ScZrNiC3 (space group P4/nmm); r2SCAN meta-GGA; net spin moment: 0.00 μ_B/atom
CaNi₅ (space group P6/mmm, No. 191); r2SCAN meta-GGA; maximum atomic magnetic moment μ_max: 0.62 μB; saturation magnetization: 0.37 T; abs(P(EF)): 69 %; FM stabilisation energy against the most favourable competing order: 30 meV per magnetic atom
cesium hexafluoroniobate (CsNbF₆) (space group R-3, No. 148); r2SCAN0; net spin moment: 0.00 μ_B/atom
Bi₄Mn₂Fe₂O₁₁ (space group P1, No. 1); r2SCAN meta-GGA; maximum atomic magnetic moment μ_max: 3.89 μB; saturation magnetization: 0.00 T; FM stabilisation energy against the most favourable competing order: -184 meV per magnetic atom
ZnFeBTe₄O₁₂ (space group I2₁2₁2₁, No. 24); r2SCAN+U; shear elastic modulus: 21.4 GPa; elastic modulus (E): 52.1 GPa
LiAlSiO₄ (space group Pc, No. 7); HSE06 hybrid DFT; theoretical E_gap: 7.03 eV
Cs₂ScInSe₄ (space group Fddd, No. 70); DFT (PBE); formation enthalpy: -1.24 eV/atom
Ti₂IrH₂ (space group I4/mmm, No. 139); rev-vdW-DF2; mean atomic volume: 10.2 Å^3/atom